Formula  Space group  System  Functional  Remark  Result
reaction PtBr(CO)(g) + e⁻ → Pt(CO)⁺(g) + Br⁻(g) + e⁻  -  -  CCSD(T)//ωB97X-D3(BJ)  not checked against measurements  0 K thermochemical threshold energy 8.52 eV
gas-phase reaction ZnCl(dmae) → ZnCl + dmae  -  dmae: 2-dimethylaminoethoxo  PBE0-D3(BJ)  -  r(Zn-O), leaving ligand, reactant geometry 1.821 Å; r(Zn-N), leaving ligand, reactant geometry 2.155 Å; cumulative Wiberg-Mayer bond order of the leaving ligand to the remaining fragment 0.53; Bader charge of the leaving ligand in the reactant -0.55 e; non-ZPE-corrected dissociation energy to fragments in their unrelaxed geometries 427 kJ/mol
gas-phase reaction Ge(OtBu)4 → Ge(OtBu)3 + OtBu  -  -  a collision-limit estimate on ωB97M(2)//PBE0-D3(BJ)  not checked against measurements  upper bound on log10(k∞/s⁻¹) at 200 °C -22.9; upper bound on log10(k∞/s⁻¹) at 300 °C -15.1; upper bound on log10(k∞/s⁻¹) at 400 °C -9.7
CH adsorbed on Ru(10-15)  -  slab area 1.35 × 10⁻¹⁴ cm² per cell  optB88-vdW//rev-vdW-DF2  -  ΔE_f per adsorbate at 0.7 nm^-2 vs. CH4(g) and H2(g), mean 0.51 eV; ΔE_f per adsorbate at 3.0 nm^-2 vs. CH4(g) and H2(g), mean 0.46 eV; ΔE_f per adsorbate at 5.9 nm^-2 vs. CH4(g) and H2(g), mean 0.63 eV; ΔE_f per adsorbate at 8.9 nm^-2 vs. CH4(g) and H2(g), mean 0.73 eV; ΔE_f per adsorbate at 11.8 nm^-2 vs. CH4(g) and H2(g), mean 0.79 eV; ΔE_f per adsorbate at 12.6 nm^-2 vs. CH4(g) and H2(g), mean 0.90 eV
polar orthorhombic (Pca21) ZrO2 with La on 6.25% of the cation sites and Nb on 6.25% of the cation sites  -  stress-free, one quasi-random Zr28La2Nb2O64 cell, uniform polarization reversal with oxygen crossing the cation planes, through Pbcm  r2SCAN+rVV10  -  saddle-point volume per cation site 33.73 Å3; calculated energy band gap (at the transition state) 3.64 eV
Ge(100)-(2×1):H with one H per dimer atom  -  reaction Ge-H* + PCl3 → Ge-Cl* + PHCl2, 1.28 nm² supercell, gas pressure 10 Pa  transition-state theory on rev-vdW-DF2//r2SCAN+rVV10  this method missed its lab check on sticking probabilities  log10 of the net rate per site in s⁻¹ at 150 °C, for this reaction in the absence of competing ones -8.4; log10 of the net rate per site in s⁻¹ at 250 °C, for this reaction in the absence of competing ones -6.6; log10 of the net rate per site in s⁻¹ at 350 °C, for this reaction in the absence of competing ones -5.4; log10 of the net rate per site in s⁻¹ at 450 °C, for this reaction in the absence of competing ones -4.6
gas-phase reaction [Al(vinyl)Cl2]2 → 2 Al(vinyl)Cl2  -  -  ωB97M(2)//PBE0-D3(BJ)  not checked against measurements  Δ_dissH(298 K) 118.0 kJ/mol
SiO2 (amorphous, Si-CH3 coverage 4.1 nm⁻²)  -  etch step (*O)2Si(CH3)2 + HF(g) + NH3(g) → (*O)2SiF(CH3) + CH4(g) + NH3(g) (HF replacing CH3, with NH3 as the proton's relay), attack on the 1.84 Å bond of the Si with pre-reaction bonds to O (1.64, 1.65 Å) and C (1.84, 1.85 Å), in a cell of 1.45 nm²  rev-vdW-DF2//r2SCAN+rVV10  not checked against measurements; a better way to the gas may need less; may include the release of crowding strain; one patch of a glass that a learned potential made; one site of one small amorphous model  energy required to desorb both gaseous products 0.39 eV
organosilicate glass (SiCOH) with 25% of its bridges as Si-CH2-Si (Si32C16O48H32 model)  -  reaction Si-C + H2 → Si-H + H-C of one molecule with one Si-C bond, single representative site before gas exposure, Si-C length 1.87 Å, attacked Si coordination 1 O + 3 C, leaving C coordination 2 H + 2 Si, angles at C of 109, 110 and 116 deg to the bond  r2SCAN+rVV10  the glass is a bond-switching model  atoms-in-molecules (AIM) charge on the Si undergoing attack 2.92 e; Bader charge on the leaving C atom -1.44 e
underdense amorphous InGaZnO4 of density 5.24 g/cm³  -  O vacancy holding one H (charge 0; as H on metal; the missing O was bonded to 1 Ga and 2 Zn; nearest metals Ga at 1.7 Å, Zn at 1.8 Å, Zn at 1.8 Å, In at 3.1 Å and Zn at 3.5 Å)  DFT-HSE06  not checked against measurements; a learned potential made the glass; it may ionize in a larger cell  energy relative to the average of the two neighboring charge states (positive if this form is never stable) 1.16 eV
Zr_i (intralayer) in free-standing monolayer 1T-ZrSe2  -  -  DFT-HSE06  a further charge may be stable  charge state with the lowest formation energy at midgap E_F 2 e; most positive stable charge state 2 e; stable charge state, min. 0.00 e
pristine CoO(100) surface  -  reaction Co* + Hhfac(g) → Co(hfac)* + H* (on O) at a top Co atom (originally bonded to 5 O), periodic surface cell, 1.42 nm² in area  RPBE//r2SCAN+rVV10  not checked against measurements  ligand uptake energy (negative = exothermic) -0.10 eV
C2H5 adsorbed on Ni(111)  -  slab area 0.85 × 10⁻¹⁴ cm² per cell  optB88-vdW//rev-vdW-DF2  not checked against measurements  ΔE_f per adsorbate at 1.2 nm^-2 vs. CH4(g) and H2(g), mean 1.11 eV; ΔE_f per adsorbate at 2.4 nm^-2 vs. CH4(g) and H2(g), mean 1.13 eV; ΔE_f per adsorbate at 3.5 nm^-2 vs. CH4(g) and H2(g), mean 1.14 eV; ΔE_f per adsorbate at 4.7 nm^-2 vs. CH4(g) and H2(g), mean 1.16 eV; ΔE_f per adsorbate at 5.9 nm^-2 vs. CH4(g) and H2(g), mean 1.25 eV; ΔE_f per adsorbate at 7.1 nm^-2 vs. CH4(g) and H2(g), mean 1.37 eV
amorphous In-Ga-Zn oxide (In:Ga:Zn = 10:1:1)  -  O atom (bonded to 4 In; 4.00 Å from the defect) at interstitial H (charge -1; as H on metal; nearest metals In at 2.0 Å, In at 2.0 Å, In at 2.5 Å, In at 3.0 Å and Zn at 3.1 Å)  LAK on r2SCAN geometries  such values missed their lab check; a learned potential made the glass; usually not the lowest form at this charge  ¹⁷O quadrupole coupling C_Q (eQV_zz/h) 3.76 MHz
bare MgO(100)  -  intact adsorbed SiMe3Cl, coverage 0.71 per nm²  r2SCAN on r2SCAN+rVV10 geometries  at best metastable, as a reacted form is lower  ΔE_vac relative to the adsorbate-free surface -0.40 eV
zinc-blende indium phosphide  -  As interstitial defect  r2SCAN+rVV10 with HSE06 band edges  a lower state may be missing; the guest may have taken a host atom's site  (+/0) charge transition level above the VBM 0.78 eV; (+/0) charge transition level below the CBM 0.63 eV
clean (110) surface of molybdenum  -  F atom (bonded to 2 Mo of the surface) of the adsorbed product of the step WF5* → WF4* + F* (earlier: WF6 dissociates at its bond to F), areal coverage of 0.89 per square nanometer  PBEsol ΔSCF on r2SCAN+rVV10 geometries  its lab check passed, but had no case like this; the product may have lower forms  F 1s XPS peak position on a Fermi-referenced binding-energy scale calibrated with one measured line 684.24 eV
thermal ALD growth of Rh on the Rh(111) surface by alternating pulses of (η5-C5H5)Rh(C2H4)2 and H2O  -  doses: 10 Pa for 2 s then 100 Pa for 10 s, with 5 s purges  a mean-field microkinetic model on rev-vdW-DF2 (worse than guessing on published processes)  this model missed its lab check; the model has no sink for the precursor's carbon, so any that stays limits growth; no growth of Rh, with solid C favoured; that may be false, as this functional puts deposition too far uphill  net growth per cycle (GPC) of Rh at 100 °C 0.00 atoms/nm²; net growth per cycle (GPC) of Rh at 200 °C 0.00 atoms/nm²; net growth per cycle (GPC) of Rh at 300 °C 0.00 atoms/nm²
gas-phase reaction WOCl4(NH3) → WOCl4 + NH3  -  -  CCSD(T)//PBE0-D3(BJ)  -  bond dissociation enthalpy at 298 K 95.6 kJ/mol
trigonal lithium niobate  -  Sn incorporated on the Nb sublattice  DFT-r2SCAN  -  distance between Sn and its nearest neighbor O in the +3 charge state 1.94 Å; Sn displacement from the ideal lattice site, charge state +3 0.31 Å; distance between Sn and its nearest neighbor O in the 0 charge state 2.00 Å; Sn displacement from the ideal lattice site, charge state 0 0.16 Å; distance between Sn and its nearest neighbor O in the -1 charge state 2.01 Å; Sn displacement from the ideal lattice site, charge state -1 0.08 Å
vapor-phase BH3 addition to MoO2Br2 producing MoH(O)(BH2O)Br2  -  -  transition-state theory with Eckart tunneling on r2SCAN-D4//ωB97X-D3(BJ)  not checked against measurements; in ωB97M-V at 300 °C it's limited by collisions, so only an upper bound; overstated, as the saddle lies below the reactants; may be far slower at low pressure  log10(k_∞/cm³ molecule⁻¹ s⁻¹) at 100 °C -9.2; log10(k_∞/cm³ molecule⁻¹ s⁻¹) at 200 °C -9.2; log10(k_∞/cm³ molecule⁻¹ s⁻¹) at 300 °C -9.2; log10(k_∞/cm³ molecule⁻¹ s⁻¹) at 400 °C -9.3
bare tungsten(110)  -  MoO2Cl2 adsorbed on a full inhibitor layer of pyridine (bound by pyridine → C5H4N* + ½ H2; 4.7 per nm²), less one molecule per cell,, 1.48 nm² of surface per supercell  optB88-vdW//r2SCAN+rVV10  not checked against measurements; it binds more strongly between the inhibitors; the adsorbed precursor has a lower state, perhaps behind a barrier; the inhibitors move aside, over an unknown barrier  non-dissociative adsorption energy (negative if bound) -2.05 eV
reaction RuI(CO)(g) + e⁻ → Ru(CO)⁻(g) + I(g)  -  -  PBE0-D3(BJ)//ωB97X-D3(BJ)  not checked against measurements; includes a large, rough spin-orbit shift; a ground state's spin is unsure  0 K thermochemical threshold energy 1.48 eV
aluminum phosphide  No. 216  Sn substituting for P at an intrinsic stacking fault (ISF) on (111), charge state -1, relative to its bulk site on the lower-energy side of the polar fault  HSE06 on r2SCAN geometries (VASP)  not checked against measurements; uncertain by about 0.005 eV from the potential step across the fault  E_site (hexagonal stacking, 0.4 Å from the fault midplane toward the anion face) -0.013 eV; site energy ΔE in a hexagonal (h) stacking environment, 2.8 Å from the centre of the planar defect towards the cation-terminated face 0.036 eV; segregation energy E_seg (negative if favorable) in locally cubic stacking, 3.6 Å from the fault center on the anion-face side -0.018 eV